Task: estimate the optB88-vdW//r2SCAN+rVV10 result for the reaction C4H12NOSi* + H* → C4H13NOSi at a full inhibitor layer of bis(dimethylamino)dimethylsilane (bound by SiMe2(NMe2)2 + H* → SiC4H12N* + C2H7N; 2.1 per nm²) on amorphous SiO2 surface with an OH density of 4.1 nm⁻² (in-plane cell area 1.45 nm²) (remark: r2SCAN+rVV10 missed its lab check on layers' densities and losses; a lower path may exist; one patch of a glass that a learned potential made; the products lie above the transition state; the slab has a lower form).
Answer: energy barrier to reaction 1.60 eV

Q: What does r2SCAN+rVV10 give for the reaction Zr-O + H2O → Zr-OH + H-O of one molecule with one Zr-O bond in amorphous ZrSiO4 (at the bond with the lowest transition state found) (remark: barely checked against measurements; a learned potential made the glass; probably about 0.2 eV too low, to judge by coupled cluster on molecules; the search is unsure in glasses with a metal; the attacked bond doesn't fully break)?
A: The barrier to reaction from the molecule's energetically most favourable state beside the bond is 0.39 eV.

Q: What does optB88-vdW//r2SCAN+rVV10 give for the reaction MoO2Br2 → MoO2Br* + Br* on Pt (111), bare (in-plane cell area 1.07 nm²) (remark: r2SCAN+rVV10 missed its lab check on barriers; its electronic state is in doubt; the adsorbed molecule has a nearly broken bond)?
A: The activation energy from the adsorbed state is 0.79 eV.

Q: What does rev-vdW-DF2//r2SCAN+rVV10 give for the reaction SiH2Cl2(g) → SiH2Cl* + Cl* (dissociative adsorption) at two bonded surface atoms (bare Ge and bare Ge) on H-covered Si(110) surface, apart from the reacting sites (in-plane supercell area 1.25 nm²) (remark: r2SCAN+rVV10 missed its lab check on barriers)?
A: The activation barrier relative to the adsorbed state is 0.45 eV, the apparent activation energy (TS relative to the separated reactants) is 0.10 eV, the energy barrier of the reverse step is 1.48 eV and the overall barrier height, largest energy difference between any state and a later, higher one is 0.45 eV.

Q: What does RPBE//r2SCAN+rVV10 give for the reaction SiH4(g) + H* → SiH3* + H2(g) (exchange with a surface group; the molecule's Si atom gives one of its own H atoms to the leaving group, and takes the surface's) at a surface Si atom on H-passivated Si(001)-(2×1) with +3.0% biaxial in-plane strain (in-plane supercell area 2.51 nm²) (remark: not checked against measurements)?
A: The activation barrier relative to the adsorbed state is 2.34 eV, the apparent activation energy (TS relative to the separated reactants) is 2.50 eV, the reverse activation energy from the adsorbed products is 2.49 eV and the max(Ej − Ei) over all states i and later states j of the reaction path, including the desorbed state is 2.50 eV.

Task: estimate the rev-vdW-DF2//r2SCAN+rVV10 result for the reaction [C6H6N]* + Ru(dmbd)(CO)3 → [C6H6N]Ru(dmbd)(CO)2* + CO (Ru(dmbd)(CO)3 = tricarbonyl(2,3-dimethylbutadiene)ruthenium) at a full inhibitor layer of aniline (bound by aniline → C6H6N* + ½ H2; 4.5 per nm²) on TiN (100), bare (in-plane cell area 1.78 nm²) (remark: not checked against measurements; from a constrained structure, not a true saddle; its electronic state is in doubt).
Answer: activation energy from the adsorbed state 5.09 eV

Task: estimate the r2SCAN+rVV10 result for the reaction C3H9Si* + H2O → C3H10Si + OH* at a full inhibitor layer of chlorotrimethylsilane (bound by SiMe3Cl → SiC3H9* + Cl*; 2.0 per nm²) on W (110), bare (in-plane cell area 1.48 nm²) (remark: this method missed its lab check on layers' densities and losses; includes a rearrangement of the surface; the products lie above the transition state).
Answer: activation energy from the adsorbed state 0.38 eV

Q: What does HSE06-D3(BJ)//r2SCAN+rVV10 give for the etch step (*C)3SiH + CH3(g) → (*C)3Si• + CH4(g) (CH3• taking H) on 4H-SiC(0001), with one H on each top Si atom (0.98 nm² cell) (remark: this method missed its lab check on barriers; on the hexagonally stacked one of this polytype's two terraces; semilocal DFT tends to lower or remove radicals' barriers)?
A: The activation barrier relative to the adsorbed reactants is 0.14 eV, the E(TS) − E(separated reactants) is 0.01 eV, the reverse activation energy relative to the adsorbed products is 0.91 eV and the max(E_later − E_earlier) over all pairs of states on the reaction pathway, desorption included is 0.14 eV.